r²SCAN-D4//ωB97X-D3(BJ) predicts that the gas-phase DEA reaction Ta(SiH$_3$)Cl$_4$ + e⁻ → Ta(SiH$_3$)Cl$_3$⁻ + Cl (remark: not checked against measurements) has a thermodynamic energy threshold E$_{thr}$ at 0 K of 1.99 eV.
rev-vdW-DF2 gives RuF4 adsorbate on RuAl(100), Al-terminated a ΔZPE_ads of 0.04 eV, a sum of net atomic Bader charges over the adsorbate of -2.86 e, a ΔWF on adsorption, 1.07 nm² per adsorbate of 0.91 eV and a wavenumber of the stiffest harmonic adsorbate mode of 457 cm-1.